crystal & functional & remark & result \\
\hline
cubic ZnS(110)/orthorhombic Ca$_2$Ga$_2$O$_5$(010) stack & r2SCAN+rVV10 & - & work of interfacial separation 1.28 J/m²; shortest interatomic distance across the interface 1.96 angstrom; interface dipole (ID) 0.702 eV \\
cubic Y$_2$Ti$_2$O$_7$(110)/cubic InP(110) stack & r2SCAN+rVV10 & - & work of interfacial separation 0.402 J/m²; shortest interatomic distance across the interface 1.66 angstrom; interface dipole (ID) -1.62 eV \\
orthorhombic IrSi(011)/α-Al(100) stack & r2SCAN+rVV10 & - & work of interfacial separation 2.68 J/m²; shortest interatomic distance across the interface 2.38 angstrom; Φ(film) − Φ(substrate) 0.512 eV \\
rhombohedral Bi(0001)/cubic C(111) stack & r2SCAN+rVV10 & this method failed a lab check: work of separation & work of interfacial separation 0.837 J/m² \\
Fm-3m VN(100) on Im-3 IrP3(100) & r2SCAN+rVV10 & this method failed a lab check: work of separation & work of interfacial separation 1.33 J/m² \\
interface between Fe(110) and VN(110) & r2SCAN+rVV10 & - & work of separation (WoS) 4.10 J/m²; adhesion work (no more than twice the surface energy of the metal) 4.10 J/m²; equilibrium contact angle 63.7 degrees; interfacial distance 1.75 angstrom \\
cubic FeRh(100)/cubic Mg$_3$NF$_3$(100) stack & r2SCAN+rVV10 & this method failed a lab check: work of separation & work of interfacial separation 2.18 J/m² \\
P4/mmm MnIr(112) on P21/c Ca3WO6(010) & r2SCAN+rVV10 & this method failed a lab check: work of separation & work of interfacial separation 1.83 J/m² \\
tetragonal BaTe$_2$(100)/hexagonal MoSe$_2$(0001) stack & r2SCAN+rVV10 & - & work of interfacial separation 0.310 J/m²; shortest interatomic distance across the interface 3.07 angstrom; interface dipole (ID) -0.0196 eV \\
Fd-3m ZrW2(110) on Cmcm TiSi2(021) & r2SCAN+rVV10 & - & work of interfacial separation 4.75 J/m²; shortest interatomic distance across the interface 2.43 angstrom; Φ(film) − Φ(substrate) -1.17 eV \\
tetragonal K$_2$MgH$_4$(001)/orthorhombic Bi$_2$O$_2$S(011) stack & r2SCAN+rVV10 & - & work of interfacial separation 0.524 J/m²; shortest interatomic distance across the interface 2.11 angstrom; interface dipole (ID) -1.18 eV \\
hexagonal NbSe$_2$(0001)/cubic TaN(100) stack & r2SCAN+rVV10 & - & work of interfacial separation 1.97 J/m²; shortest interatomic distance across the interface 2.67 angstrom; Φ(film) − Φ(substrate) 2.87 eV \\